Computed values

When rhombohedral BePbAs₂ in R3m is calculated with revTPSS, the formation energy is 0.09 eV per atom.
When Sr2HfZrO6 in Fm-3m is calculated with PBEsol, the formation energy is -3.39 eV per atom.
When orthorhombic AlB₅P₆ in Amm2 is calculated with LDA (remark: doubtful: it includes the strain energy of another functional's geometry), the formation energy is 0.15 eV per atom.
When cubic Ta₆PtAl in Pm3̄ is calculated with PBEsol, the formation energy is -0.29 eV per atom.
When monoclinic ordered Zr₀.₅Ti₀.₅V₂Si₆ in P2 is calculated with PET-MAD-S 1.6 (machine-learned potential), the formation energy is -0.44 eV per atom.
When rhombohedral K₂BiPb₃ in R3̄m is calculated with r2SCAN, the formation energy is -0.32 eV per atom.
We ran vdW-DF-C09 on tetragonal Ba₂GaTaN₄ in P4mm (remark: doubtful: it includes the strain energy of another functional's geometry) and found that its formation energy is -1.22 eV per atom.
We ran PET-MAD-S 1.6 (machine-learned potential) on InScN2 in Pna21 and found that its formation energy is -1.02 eV per atom.
When BiPCr2O6 in R3 is calculated with PBE (remark: not the ground state), the formation energy is -1.53 eV per atom.
When L21 MnRh₂Ge is calculated with LAK (remark: doubtful: it includes the strain energy of another functional's geometry), the formation energy is -0.62 eV per atom.
We ran WC on rhombohedral LaLuH₆ in R3̄m (remark: doubtful: it includes the strain energy of another functional's geometry) and found that its formation energy is -0.59 eV per atom.
When tetragonal Mg₂AsH in P4/mmm is calculated with PBEsol, the formation energy is -0.40 eV per atom.
When rhombohedral ordered K₀.₅Na₀.₅NbO₃ in R3m is calculated with PBE, the formation energy is -2.54 eV per atom.
We ran LDA on tetragonal CaPbF₄ in P4/mmm and found that its formation energy is -3.33 eV per atom.
We ran r2SCAN+rVV10 on Hf2SSeTe2 in P3m1 (remark: doubtful: it includes the strain energy of another functional's geometry) and found that its formation energy is -1.11 eV per atom.
We ran LDA on MnZnSe2 in Cm and found that its formation energy is -0.49 eV per atom.
We ran LDA on orthorhombic NiRu in Pmm2 and found that its formation energy is 0.10 eV per atom.
We ran RPBE on Ga2AlP3 in P3m1 (remark: doubtful: it includes the strain energy of another functional's geometry) and found that its formation energy is -0.50 eV per atom.
When tetragonal AgPt₂YO₄ in I4/mmm is calculated with PBE, the formation energy is -1.08 eV per atom.
When IrPt in Pm-3m is calculated with revTPSS, the formation energy is 0.41 eV per atom.
We ran PBEsol on trigonal Ga₃SbAs₂ in P3m1 and found that its formation energy is -0.22 eV per atom.
We ran TPSS on rhombohedral In₅Al₂P₅Sb₂ in R3m (remark: doubtful: it includes the strain energy of another functional's geometry) and found that its formation energy is -0.19 eV per atom.
When trigonal ordered GaTe₀.₅Se₀.₂₅S₀.₂₅ in P3m1 is calculated with r2SCAN+D3(BJ) (remark: doubtful: it includes the strain energy of another functional's geometry), the formation energy is -0.54 eV per atom.
When orthorhombic MgBi₂O₅ in Cmcm is calculated with SCAN (remark: doubtful: it includes the strain energy of another functional's geometry), the formation energy is -1.44 eV per atom.
We ran LDA on defect chalcopyrite mercury thiogallate and found that its formation energy is -0.68 eV per atom.
When cubic ZnPb₃ in Fm3̄m is calculated with PBE, the formation energy is 0.12 eV per atom.
When orthorhombic ordered SnZr₀.₅Ti₀.₅O₃ in Amm2 is calculated with RPBE, the formation energy is -2.27 eV per atom.
When Al3Ta2N3O4 in I-4m2 is calculated with PBE (remark: doubtful: it includes the strain energy of another functional's geometry), the formation energy is -1.44 eV per atom.
When rhombohedral ordered Sc₀.₅In₀.₂₅Al₀.₂₅N in R3̄m (R3̄m-type order, 20% pairs of dissimilar atoms) is calculated with PET-MAD-S 1.6 (machine-learned potential), the formation energy is -1.40 eV per atom.
When trigonal ordered Sn₀.₁₂₅Si₀.₈₇₅C in P3m1 is calculated with PBE (remark: doubtful: it includes the strain energy of another functional's geometry), the formation energy is -0.06 eV per atom.
When tetragonal Ca₃Zr₃In₂N₂ in P4̄m2 is calculated with PET-MAD-S 1.6 (machine-learned potential), the formation energy is -0.88 eV per atom.
When orthorhombic FeCoNi in Amm2 is calculated with MACE-MPA-0 (machine-learned potential), the formation energy is 0.02 eV per atom.